Computed values

We ran DFT (PBEsol) on TcRuAl2 (Fm-3m) (wavelength: 633, thickness: 10) and found that its least plasma energy over polarisations is 8.00 eV, its ratio of the second-greatest to the greatest of the three principal plasma energies is 1, its width of the clear window above the lowest plasmon is 0.00 eV, its reflectance at 633 nm is 85 %, its plasmonic quality −ε1/ε2 at 633 nm is 3.59 and its lightness L* is 76. We ran r2SCAN meta-GGA on CaPdP (No. 194) (wavelength: 620, thickness: 10) and found that its least plasma energy over polarisations is 1.54 eV, its width of the clear window above the lowest plasmon is 0.00 eV, its reflectance at 620 nm is 46 %, its plasmonic quality −ε1/ε2 at 620 nm is 0.00, its lightness L* is 75 and its redness a* is -6. When LiAcSb2Se (No. 8) (wavelength: 1064, thickness: 10) is calculated with r2SCAN+rVV10, the least plasma energy over polarisations is 0.75 eV, the ratio of the second-greatest to the greatest of the three principal plasma energies is 0.42, the reflectance at 1064 nm is 65 %, the plasmonic quality −ε1/ε2 at 1064 nm is 0.74, the lightness L* is 79 and the redness a* is -3. When BaTh4P5 (No. 166) is calculated with r2SCAN meta-GGA, the least plasma energy over polarisations is 1.78 eV, the share of sunlight that a flat surface absorbs is 59 %, the plasmonic quality −ε1/ε2 at 800 nm is 0.00, the reflectance at 800 nm is 12 %, the transmittance of daylight through a film 10 nm thick is 56 % and the contrast of the reflectance between polarisations at 800 nm is 4 points. We ran r2SCAN meta-GGA on SeI2Br (No. 44) (wavelength: 633, thickness: 10) and found that its least plasma energy over polarisations is 0.23 eV, its ratio of the second-greatest to the greatest of the three principal plasma energies is 0.06, its width of the clear window above the lowest plasmon is 0.00 eV, its reflectance at 633 nm is 34 %, its plasmonic quality −ε1/ε2 at 633 nm is 0.00 and its lightness L* is 63. We ran DFT (PBEsol) on BaTl2Bi (No. 225) (wavelength: 300, thickness: 10) and found that its least plasma energy over polarisations is 5.23 eV, its ratio of the second-greatest to the greatest of the three principal plasma energies is 1, its reflectance at 300 nm is 61 %, its plasmonic quality −ε1/ε2 at 300 nm is 0.92, its lightness L* is 83 and its redness a* is -3. We ran DFT (PBEsol) on TlBa2PbO6 (No. 148) (wavelength: 633, thickness: 200) and found that its least plasma energy over polarisations is 2.19 eV, its reflectance at 633 nm is 19 %, its plasmonic quality −ε1/ε2 at 633 nm is 0.00, its lightness L* is 46, its redness a* is 6 and its yellowness b* is 2. When NaHfSe2 (No. 164) (wavelength: 633, thickness: 10) is calculated with r2SCAN meta-GGA, the least plasma energy over polarisations is 2.02 eV, the width of the clear window above the lowest plasmon is 0.46 eV, the reflectance at 633 nm is 10 %, the plasmonic quality −ε1/ε2 at 633 nm is 0.00, the lightness L* is 51 and the redness a* is -12. We ran DFT (PBEsol) on ordered PtIn1.5Al0.5 (No. 122) (wavelength: 633, thickness: 10) and found that its least plasma energy over polarisations is 7.01 eV, its ratio of the second-greatest to the greatest of the three principal plasma energies is 0.97, its reflectance at 633 nm is 80 %, its plasmonic quality −ε1/ε2 at 633 nm is 2.26, its lightness L* is 82 and its redness a* is 12. We ran DFT (PBE) on Mg4Pt4Ga (No. 139) (wavelength: 633, thickness: 10) and found that its least plasma energy over polarisations is 3.73 eV, its reflectance at 633 nm is 66 %, its plasmonic quality −ε1/ε2 at 633 nm is 0.70, its lightness L* is 81, its redness a* is 2 and its yellowness b* is 6. When CaIrN (P4/mmm) is calculated with r2SCAN+rVV10, the least plasma energy over polarisations is 2.27 eV, the share of sunlight that a flat surface absorbs is 39 %, the plasmonic quality −ε1/ε2 at 633 nm is 0.92 and the reflectance at 633 nm is 59 %. When K3AuHgC16 (No. 187) is calculated with r2SCAN meta-GGA, the least plasma energy over polarisations is 0.21 eV, the share of sunlight that a flat surface absorbs is 57 %, the plasmonic quality −ε1/ε2 at 633 nm is 0.00, the reflectance at 633 nm is 6 %, the transmittance of daylight through a film 10 nm thick is 72 % and the contrast of the reflectance between polarisations at 633 nm is 0 points.